Simulation summary

| crystal | symmetry | case | functional | result |
|---|---|---|---|---|
| NaHg | Cmcm | - | rev-vdW-DF2 | density of states within about 0.2 eV of the Fermi level 0.392 states/eV per atom |
| EuZn2PAs | P3m1 | - | r2SCAN | density of states within about 0.2 eV of the Fermi level 0.414 states/eV per atom; spin polarisation near the Fermi level 97.90 %; largest spin moment on one atom 6.506 μB |
| HfTiSi2 | Pmc21 | (010) surface, 10.2 Å film | PBEsol | density of states within about 0.2 eV of the Fermi level 0.689 states/eV per atom |
| pyrite iridium disulphide(001) slab | - | slab thickness = 5.7 Å | PBEsol | density of states within about 0.2 eV of the Fermi level 0.892 states/eV per atom |